Calculated properties

Compound & Symmetry & System & Method & Remark & Result \\
\hline
monoclinic InGaZnO$_4$ & P2/m, no. 10 & W$_{In}$-V$_{Ga}$ complex, chemically ordered cations, lowest-energy relaxed structure in each charge state & HSEsol & the supercell may bias an open shell's anisotropy; not checked against measurements & sensitivity of the defect formation energy to biaxial tensile strain in the (001) plane, charge state +1, electron chemical potential at the VBM 26 meV/%; ∂E$_{form}$/∂ε for [100] uniaxial loading with free lateral relaxation, tensile strain positive, charge +1, Fermi energy at the VBM 3 meV/% \\
CH$_3$CHC(O)CHCHCHC adsorbate on Ir(111) & - & - & rev-vdW-DF2 & this method missed its lab check & ΔE$_f$ (vs. CH$_4$(g), H$_2$O(g), H$_2$(g)) 5.95 eV \\
a-Al$_2$O$_3$ with F coverage of 7.2 nm⁻² & - & surface Al atom (bonded to F and 3 O; 1.6 Å below the adsorbate-free surface's top heavy atom) beside intact adsorbed AlCl3, adsorbed at a surface density of 0.90 × 10¹⁴ per cm² & PBEsol ΔSCF on r²SCAN+rVV10 geometries & its lab check passed, but had no case like this; one small patch, and a learned potential made the glass; the surface is metastable, as it has a lower form; a bond of the surface opens & Al 2p3/2 chemical shift referenced to the substrate's own Al 2p3/2 line -0.17 eV \\
SiH$_3$OC(CH$_3$)(CHC(CH$_3$)(O)) on the (111) surface of rhodium & - & - & rev-vdW-DF2 & a lower, chelated state may have been missed; some starts fell apart, so it may be short-lived & smallest bond length between C of the adsorbate and Rh of the surface 2.07 Å; smallest bond length between O of the adsorbate and Rh of the surface 2.05 Å; d$_{max}$(C-C) within the adsorbate 1.51 Å; max. C-O bond length (adsorbate) 1.45 Å; internal O-Si bond length of the adsorbate 1.70 Å; max. Si-H bond length (adsorbate) 1.49 Å \\
F-terminated Si(100)-(2×1), one F per dimer atom & - & etch step F2(g) → F (on a further Si) + F (on its neighbour Ge and a further Si), with the surface's Ge-Si parted (the first reaction of F2 near the Si-Ge dimer bond of (*Ge)2(*GeF)SiF; Ge in place of three of the site's Si neighbours), 1.18 nm² surface cell & rev-vdW-DF2//r²SCAN+rVV10 & not checked against measurements & adsorption energy before reaction (negative if bound) -0.10 eV; reaction energy relative to the separated reactants -5.62 eV \\
zinc blende GaAs & - & Ni$_{i}$, neutral, defect concentration 1 × 10²⁰ cm⁻³ & r²SCAN + T-matrix and Boltzmann transport & this method missed its lab check & average inverse relaxation time for phonon-defect scattering at 0.5 THz 0.024 ns⁻¹; average inverse relaxation time for phonon-defect scattering at 1 THz 0.67 ns⁻¹; average inverse relaxation time for phonon-defect scattering at 1.5 THz 13 ns⁻¹; average inverse relaxation time for phonon-defect scattering at 2 THz 72 ns⁻¹; average inverse relaxation time for phonon-defect scattering at 3 THz 77 ns⁻¹; average inverse relaxation time for phonon-defect scattering at 4 THz 12 ns⁻¹ \\
isolated neutral Sn–Ba diatomic system & - & lowest-energy spin-unrestricted solution found & scalar-relativistic r²SCAN & - & number of unpaired electrons (n$_α$ − n$_β$) at r = 2.6 Å 2; number of unpaired electrons (n$_α$ − n$_β$) at r = 2.8 Å 2 \\
a-InGaZnO (In:Ga:Zn = 2:1:2) & - & nearest metal to an H on metal at an O vacancy holding two H (charge 0) & DFT-r2SCAN & such values missed their lab check, which had only other elements; a learned potential made the glass; some sites include a lasting rearrangement of the glass & mean absolute ¹¹⁵In NQCC (C_Q) for 4 sites occupied by In 257 MHz; lower end of the range of ¹¹⁵In C_Q magnitudes at 4 indium sites 113 MHz; maximum magnitude of the ¹¹⁵In quadrupolar coupling constant C_Q over 4 In sites 471 MHz; variability (1 SD) in the magnitude of the ¹¹⁵In QCC (C_Q) across 4 In-occupied sites 151 MHz \\